Within PBE0-D3(BJ)/SMD//B3LYP-D4, the aqueous oxidation of the Si-Si bond of SiH(OSiH3)(SiH3)-SiH3 (a cluster model of silicon's native oxide) by ClO⁻ (3 further explicit waters, etchant at 1 mol/L, one-step oxidation) (remark: this method missed its lab check; the change with temperature is unreliable; only the oxidant's O transfer was searched, and its Cl transfer may be much faster) is found to have a log10(k_Eyring/s⁻¹) per bond at 80 °C with 1 mol/L etchant of 3.9.
Within r²SCAN, an O atom (bonded to 1 In and 2 Ga; to 3 Ga without the defect; 1.69 Å from the defect) at an O vacancy with one H 4.3 Å away (charge +1; as H on metal; the missing O was bonded to 1 In and 2 Ga; the metals nearest to the vacant site are Ga at 1.9 Å, In at 2.0 Å, Ga at 2.3 Å, In at 2.9 Å and Ga at 3.5 Å) in amorphous In-Ga-O with In:Ga = 1:2 (remark: not checked against measurements; a learned potential made the glass; without the cell's charged background, about 0.2 eV higher per unit of positive charge; with the core hole its sign may differ) is found to have an O 1s binding energy shift in the initial-state approximation, relative to the O mean in the pristine film of 0.44 eV and a ΔE_B(O 1s, initial state) with respect to the same site in the defect-free cell of 0.54 eV.
Within GGA-PBEsol, the band of the twist of CH2 bonded to C and three Mo (mixed with the twist of CH2 bonded to C and two Mo; one mode per cell) at the reacting site after the step Et* → CH2=CH2* + H* (earlier: Et is adsorbed alone) on pristine Mo(110) slab (1.1 nm² cell) (remark: not checked against measurements; the product may have lower forms) is found to have an absolute IR intensity A per cell (E-field perpendicular to the surface) of 1.5 km/mol.
Within HSE06+rVV10 on r²SCAN+rVV10 geometries, one zinc atom on an unsupported 1T-phase PtS2 monolayer with one sulfur vacancy on the upper side (where it lands from above, in a periodic sheet of 47 atoms) is found to have an absolute HOMO level on the vacuum scale, atom side of -6.15 eV and a lowest unoccupied molecular orbital (LUMO) energy with respect to the vacuum on the atom's side of the sheet of -4.93 eV.
Within r²SCAN, an O atom (neighbours Zn at 1.90 Å (which has 4 O), In at 2.03 Å (5 O), In at 2.12 Å (3 O); 3.9 Å from the defect) at an O vacancy holding one H (charge 0; as H on metal; the missing O was bonded to 2 Ga and 1 Zn; nearest metals Ga at 1.8 Å, Ga at 1.8 Å, In at 3.0 Å, Zn at 3.1 Å and Zn at 4.0 Å) in amorphous InGaZnO4 of low density (5.24 g/cm³) (remark: a learned potential made the glass; this form is never the stable one in HSE06) is found to have a spin-up minus spin-down s-electron count in the atomic PAW sphere of 0.006 electrons and a p-orbital spin population in the atom's PAW sphere of 0.055 electrons.
a Ga vacancy near the Al2O3/As-terminated In0.5Ga0.5As(001) interface (5.4 Å into the In0.5Ga0.5As from interface 2, the lower As-terminated (001) face of In0.5Ga0.5As against Al2O3, at a site bonded to 4 As) was studied in TASK (remark: one site in one model; one charge is only metastable; the defect moves or rebonds away from this site; includes a wider rearrangement of the stack; the same calculation in HSE06 missed its lab check), where its ε(-1/-2) − E_VBM, In0.5Ga0.5As equals 0.84 eV.
Within r²SCAN, an O atom (bonded to 4 In; 3.54 Å from the defect) at an O vacancy (charge +2; the missing O was bonded to 3 In; nearest metals In at 2.3 Å, In at 2.4 Å, In at 3.3 Å, In at 3.4 Å and In at 4.0 Å) in amorphous In2O3 (remark: such values missed their lab check; a learned potential made the glass; includes a lasting rearrangement of the glass) is found to have a nuclear quadrupole coupling constant C_Q of ¹⁷O of 2.62 MHz and an electric field gradient asymmetry parameter of 0.40.
Within CCSD(T)//ωB97X-D3(BJ), the gas-phase ion-pair formation e⁻ + Y(SMe)3 → Y(SMe)2⁺ + SMe⁻ + e⁻ (remark: not checked against measurements) is found to have a 0 K thermochemical limit for the reaction of 7.89 eV.
an O vacancy near the interface of Si4O5N2 on Si(001) (0.8 Å into the amorphous Si4O5N2 from interface 1, total charge 0, reaction: among the atoms of Si-Si + HF, a step that breaks F-H and forms Si-F and Si-H) was studied in HISS + transition-state theory with a kT/h prefactor (remark: one path at one site in one model; a more direct path may be much lower; an end point may not be fully relaxed; may include a change elsewhere in the stack; more than one step, with one saddle converged; the products have a lower arrangement; not checked against measurements), where its zero-point-corrected log10 of the reverse reaction rate in s⁻¹ at 125 °C equals -30.3 and its zero-point-corrected log10 of the reverse reaction rate in s⁻¹ at 400 °C equals -12.4.
Within r²SCAN-D4//ωB97X-D3(BJ), MoOCl4 + HF → Mo(OH)Cl4F (addition, gas phase) (remark: not checked against measurements) is found to have a ΔH‡ (298 K, singlet path, vs. separated reactants) of 74.2 kJ/mol.
Within ωB97M-V//ωB97X-D3(BJ), the gas-phase dissociative electron attachment e⁻ + ScCl3(thf) → ScCl3⁻ + THF (thf: tetrahydrofuran) (remark: not checked against measurements) is found to have a 0 K thermochemical limit for the reaction of -0.25 eV.
Within r²SCAN, a Zn atom (bonded to 4 O; 2.65 Å from the defect) at interstitial H (charge -1; as a hydroxyl; nearest metals Zn at 2.2 Å, Zn at 2.4 Å, Zn at 2.5 Å, Zn at 2.6 Å and Zn at 2.7 Å) in amorphous Ga-Zn-O with Ga:Zn = 1:2 (remark: such values missed their lab check; a learned potential made the glass; metals trap two of the electrons, and in HSE06 such forms are almost never as stable as charge +1; includes a lasting rearrangement of the glass) is found to have a ⁶⁷Zn quadrupolar coupling constant C_Q of 17.7 MHz and an electric field gradient asymmetry parameter of 0.83.